Q: What does r2SCAN+rVV10 give for Ca4Se3S (space group P2/c)?
A: The elastic constant (C11) is 105 GPa, the elastic constant (C12) is 27.7 GPa, the elastic constant (C13) is 35.1 GPa, the elastic constant (C22) is 105 GPa, the elastic constant (C23) is 35.2 GPa and the elastic constant (C33) is 97.6 GPa.

Q: What does r²SCAN give for AlZn3Au4Y2 (space group P-4m2) (remark: elastically unstable)?
A: The elastic constant (C11) is 101 GPa, the elastic constant (C12) is 115 GPa, the elastic constant (C13) is 98.8 GPa, the elastic constant (C33) is 144 GPa, the elastic constant (C44) is 33.9 GPa and the elastic constant (C66) is 28.9 GPa.